{"formula": "SnGe2SSe2", "sg": "No. 156", "case": "neutral antisite selenium on the tin sublattice (next to 3 S and 3 Se), 36-atom simulation cell", "xc": "LAK", "theoretical widest gap near the Fermi level [eV]": 0.376, "theoretical gap between filled and empty levels [eV]": 0.049}
{"formula": "Sc4CdZnO8", "sg": "F-43m", "case": "neutral Sc vacancy, 28-atom cell, from the pure elements", "xc": "MACE-MPA-0 (machine-learned potential)", "formation energy [eV]": 12.70}
{"formula": "YZrCu2Ga2", "sg": "P-6m2", "xc": "PET-OMat-S (machine-learned potential)", "elastic constant C44 [GPa]": 53.37, "Poisson's ratio (Hill average)": 0.255, "longitudinal speed of sound in a polycrystal [km/s]": 4.960, "transverse speed of sound in a polycrystal [km/s]": 2.846, "elastic Debye temperature [K]": 358.2}
{"formula": "AlGa3BAs5(010) slab", "sg": "No. 8", "case": "3.9 Å thick layer", "xc": "HSE", "mean distance to the nearest neighbour [Å]": 2.240, "distance between the film's outermost nuclei [Å]": 2.932, "shortest distance between two atoms [Å]": 1.980}